{"formula": "the aqueous oxidation of the Si-H bond of Si(SiH3)2(OH)-H (a cluster model of silicon) by peracetic acid with HF", "case": "3 further explicit waters, etchant at 1 mol/L, its parts already together, multistep oxidation", "xc": "PBE0-D3(BJ)/SMD//B3LYP-D4", "remark": "this method missed its lab check; the change with temperature is unreliable", "lg(k/s⁻¹) per bond from Eyring theory at 80 °C and c(preassociated etchant) = 1 mol/L": -1.8}
{"formula": "aqueous cleavage of the Si-O bond of Si(OH)3-OAs(OH)2 (a cluster model of arsenic-doped oxide) by H3PO4 with H3O⁺", "case": "1 M pre-complexed etchant, +3 explicit H2O, associative route", "xc": "LC-ωPBE-D3(BJ)/SMD//B3LYP-D4", "remark": "this method missed its lab check; the change with temperature is unreliable", "lg(k/s⁻¹) per bond from Eyring theory at 80 °C and c(preassociated etchant) = 1 mol/L": 3.1, "lg(k/s⁻¹) per bond from Eyring theory at 160 °C and c(preassociated etchant) = 1 mol/L": 2.9}
{"formula": "Si-Si oxidation in the Si(OH)₃-Si(SiH₃)₃ silicon cluster model by H₂O₂(aq)", "case": "extra explicit H2O: 3, etchant: 1 mol/L, reaction type: multistep oxidation", "xc": "ωB97M-V/C-PCM//B3LYP-D4", "remark": "this method missed its lab check; the change with temperature is unreliable", "log₁₀(k_TST/s⁻¹) per bond (80 °C, [etchant] = 1 M)": -3.7}
{"formula": "Sc–N bond scission in ScF₂(H₂O)-NHSc(OH)₂(H₂O), a molecular model of ScN, via acidic hydrolysis with H₃O⁺ in water", "case": "extra explicit H2O: 3, etchant: 1 mol/L, reaction type: hydrolysis", "xc": "PBE0-D3(BJ)/SMD//B3LYP-D4", "remark": "this method missed its lab check; the change with temperature is unreliable; the metal has fewer neighbors than in many solids, so may react far more easily than its film; the metal may hold too few waters; ωB97M-V's barriers on metals are below measured ones; forms with a further bridge, which can be much lower, were left out", "log₁₀(k_TST/s⁻¹) per bond (80 °C, [etchant] = 1 M)": 5.2, "log₁₀(k_TST/s⁻¹) per bond (160 °C, [etchant] = 1 M)": 6.4}
{"formula": "the aqueous cleavage of the Zr-N bond of Zr(OH)3-NHZr(OH)3 (a cluster model of the oxidised surface of a nitride of Zr) by HF", "case": "3 further explicit waters, etchant at 1 mol/L, a path on which the metal first binds the new group", "xc": "LC-ωPBE-D3(BJ)/SMD//B3LYP-D4", "remark": "this method missed its lab check; the change with temperature is unreliable; the metal has fewer neighbors than in many solids, so may react far more easily than its film; the metal may hold too few waters; ωB97M-V's barriers on metals are below measured ones; forms with a further bridge, which can be much lower, were left out", "log₁₀(k_TST/s⁻¹) per bond (80 °C, [etchant] = 1 M)": 4.2}
{"formula": "Si(OSiH₃)₃-H + Cl₂ reaction in water oxidizing the Si-H bond (cluster model of silicon's native oxide)", "case": "etchant conc. 1 M, single-step oxidation, 3 added explicit H₂O", "xc": "LC-ωPBE-D3(BJ)/SMD//B3LYP-D4", "remark": "this method missed its lab check; the change with temperature is unreliable", "log₁₀(k_TST/s⁻¹) per bond (80 °C, [etchant] = 1 M)": 4.2}
{"formula": "aqueous cleavage of the Ga-O bond of Ga(OH)2(H2O)-OSn(OH)3 (a cluster model of an oxide of In, Ga, Zn or Sn, such as IGZO or ITO) by H2O2 (keeping its O-O bond)", "case": "microsolvated by 3 extra waters, 1 mol/L etchant, metal binds the entering ligand first", "xc": "r²SCAN-D4/SMD//B3LYP-D4", "remark": "this method missed its lab check; the change with temperature is unreliable; the metal has fewer neighbors than in many solids, so may react far more easily than its film; the metal may hold too few waters; ωB97M-V's barriers on metals are below measured ones; forms with a further bridge, which can be much lower, were left out", "log₁₀(k_TST/s⁻¹) per bond (80 °C, [etchant] = 1 M)": 6.7}
{"formula": "OH⁻-mediated Si–Ge bond scission in the SiGe model cluster Si(GeH₃)(OH)₂-GeH₃ in water", "case": "extra explicit waters: 6, etchant: 1 M, mechanism: associative", "xc": "r²SCAN-D4/SMD//B3LYP-D4", "remark": "this method missed its lab check; the change with temperature is unreliable; ωB97M-V's barriers for Ge and SiGe are far above those from measured etch rates", "log₁₀(k_TST/s⁻¹) per bond (80 °C, [etchant] = 1 M)": 4.0}
{"formula": "the aqueous cleavage of the Si-Si bond of SiH3-SiH3 (a cluster model of silicon) by F⁻", "case": "no further explicit waters, etchant at 1 mol/L, associative path", "xc": "PBE0-D3(BJ)/SMD//B3LYP-D4", "remark": "this method missed its lab check; the change with temperature is unreliable; rough, as its top isn't a saddle; with so few waters the barrier may be far off", "log₁₀(k_TST/s⁻¹) per bond (80 °C, [etchant] = 1 M)": 6.3}
{"formula": "the aqueous oxidation of the In-As bond of In(OH)2(H2O)-AsH2 (a cluster model of InAs) by H2O2", "case": "3 further explicit waters, etchant at 1 mol/L, multistep oxidation", "xc": "DLPNO-CCSD(T)/CBS//B3LYP-D4 plus ωB97M-V/SMD solvation", "remark": "this method missed its lab check; the metal has fewer neighbors than in many solids, so may react far more easily than its film; the metal may hold too few waters; ωB97M-V's barriers on metals are below measured ones", "log₁₀(k_TST/s⁻¹) per bond (25 °C, [etchant] = 1 M)": -3.2}
{"formula": "HF-mediated Si–N bond cleavage in the Si(OH)₃-NH₂ cluster model of SiN_x in water", "case": "cluster-continuum, 1 added explicit waters, etchant at 1 M, addition–elimination via an adduct", "xc": "LC-ωPBE-D3(BJ)/SMD//B3LYP-D4", "remark": "this method missed its lab check; the change with temperature is unreliable; another of the molecules may react from a side branch more easily; ωB97M-V's Si-N barriers are far below those from measured etch rates", "log₁₀(k_TST/s⁻¹) per bond (80 °C, [etchant] = 1 M)": 7.0}
{"formula": "aqueous cleavage of the Si-Si bond of Si(NH₂)₃-SiH₃ (a cluster model of silicon-rich nitride) by OH⁻", "case": "extra explicit waters: 3, etchant: 1 M, mechanism: associative", "xc": "r²SCAN-D4/SMD//B3LYP-D4", "remark": "this method missed its lab check; the change with temperature is unreliable", "log₁₀(k_TST/s⁻¹) per bond (80 °C, [etchant] = 1 M)": 3.0}
{"formula": "Y–O bond scission in Y(OH)₂(H₂O)-OY(OH)₂(H₂O), a molecular model of Y₂O₃, via acidic hydrolysis with H₃O⁺ in water", "case": "extra explicit H2O: 3, etchant: 1 mol/L, reaction type: hydrolysis", "xc": "LC-ωPBE-D3(BJ)/SMD//B3LYP-D4", "remark": "this method missed its lab check; the change with temperature is unreliable; the metal has fewer neighbors than in many solids, so may react far more easily than its film; the metal may hold too few waters; ωB97M-V's barriers on metals are below measured ones; forms with a further bridge, which can be much lower, were left out", "log₁₀(k_TST/s⁻¹) per bond (80 °C, [etchant] = 1 M)": 6.9, "log₁₀(k_TST/s⁻¹) per bond (160 °C, [etchant] = 1 M)": 7.7}
{"formula": "aqueous cleavage of the Si-O bond of SiF-O at a corner of the prism Si6O9, on the edge between its two triangles, whose other corners bear H (a cluster model of SiO2) by HF with H3O⁺", "case": "1 M pre-complexed etchant, +3 explicit H2O, associative route", "xc": "ωB97M-V/C-PCM//B3LYP-D4", "remark": "this method missed its lab check; the change with temperature is unreliable", "lg(k/s⁻¹) per bond from Eyring theory at 80 °C and c(preassociated etchant) = 1 mol/L": 0.5}
{"formula": "Ge-Ge bond scission of the Ge model cluster Ge(GeH₃)₂(OH)-GeH₃ by F⁻ in the presence of NH₄⁺ in water", "case": "1 M pre-complexed etchant, +3 explicit H2O, direct reaction, no adduct formed", "xc": "PBE0-D3(BJ)/SMD//B3LYP-D4", "remark": "this method missed its lab check; the change with temperature is unreliable; ωB97M-V's barriers for Ge and SiGe are far above those from measured etch rates", "lg(k/s⁻¹) per bond from Eyring theory at 80 °C and c(preassociated etchant) = 1 mol/L": -7.5}
{"formula": "water-induced Ge–N bond breaking at an oxidized germanium nitride surface under aqueous conditions (cluster model: GeF₃-NHGe(OH)₃)", "case": "associative mechanism, in pure water, 3 extra water molecules treated explicitly", "xc": "ωB97M-V/C-PCM//B3LYP-D4", "remark": "this method missed its lab check; the change with temperature is unreliable", "log10 of the per-bond transition state theory rate in s⁻¹ at 80 °C in pure H2O": 8.3, "log10 of the per-bond transition state theory rate in s⁻¹ at 160 °C in pure H2O": 7.6}